Calculated properties

Task: estimate the PET-OMAD-S (machine-learned potential) result for RbLaSe2 [P-3m1].
Answer: polycrystalline shear modulus in the Voigt-Reuss-Hill approximation 12.38 GPa, aggregate Young's modulus Y (VRH) 32.71 GPa, C11 45.03 GPa, C12 26.88 GPa, C13 19.64 GPa and C33 51.78 GPa

Q: What does MACE-MPA-0 (machine-learned potential) give for monoclinic Bi4AlIn3 [Pm]?
A: The polycrystalline shear modulus in the Voigt-Reuss-Hill approximation is 11.75 GPa, the aggregate Young's modulus Y (VRH) is 31.60 GPa, the Poisson's ratio (Hill) is 0.345, the aggregate compressional wave velocity VP is 2.738 km s⁻¹, the vt (polycrystal) is 1.331 km s⁻¹ and the Debye temperature from elastic wave velocities is 132.7 K.

Q: What does GFN1-xTB (tight binding) give for rhombohedral Ga4InAs2P3 [R3m]?
A: The polycrystalline shear modulus in the Voigt-Reuss-Hill approximation is 33.60 GPa, the aggregate Young's modulus Y (VRH) is 86.24 GPa, the C11 is 114.8 GPa, the C12 is 43.55 GPa, the C13 is 37.72 GPa and the C33 is 129.8 GPa.

Q: What does PET-MAD-S 1.6 (machine-learned potential) give for hexagonal PbGaTi4 [P-6m2]?
A: The polycrystalline shear modulus in the Voigt-Reuss-Hill approximation is 50.51 GPa, the aggregate Young's modulus Y (VRH) is 131.1 GPa, the C11 is 189.5 GPa, the C12 is 106.4 GPa, the C13 is 42.36 GPa and the C33 is 211.9 GPa.

Q: What does SevenNet-0 (machine-learned potential) give for tetragonal InMg5Si [P4/mmm]?
A: The polycrystalline shear modulus in the Voigt-Reuss-Hill approximation is 12.39 GPa, the aggregate Young's modulus Y (VRH) is 33.78 GPa, the C11 is 61.25 GPa, the C12 is 33.66 GPa, the C13 is 30.90 GPa and the C33 is 58.27 GPa.

Task: estimate the PET-OMAD-S (machine-learned potential) result for monoclinic Ti4SiSn [C2/m].
Answer: polycrystalline shear modulus in the Voigt-Reuss-Hill approximation 59.51 GPa, aggregate Young's modulus Y (VRH) 154.0 GPa, Poisson's ratio (Hill) 0.294, aggregate compressional wave velocity VP 5.983 km s⁻¹, vt (polycrystal) 3.231 km s⁻¹ and Debye temperature from elastic wave velocities 422.4 K

Task: estimate the MACE-MPA-0 (machine-learned potential) result for VHf2NbC4 [Pmmm].
Answer: polycrystalline shear modulus in the Voigt-Reuss-Hill approximation 182.2 GPa, aggregate Young's modulus Y (VRH) 446.9 GPa, Poisson's ratio (Hill) 0.226, aggregate compressional wave velocity VP 7.195 km s⁻¹, vt (polycrystal) 4.281 km s⁻¹ and Debye temperature from elastic wave velocities 625.9 K

Q: What does LDA give for cubic RhTiP [F-43m]?
A: The polycrystalline shear modulus in the Voigt-Reuss-Hill approximation is 65.23 GPa, the aggregate Young's modulus Y (VRH) is 176.5 GPa, the C11 is 254.3 GPa, the C12 is 171.9 GPa and the C44 is 88.76 GPa.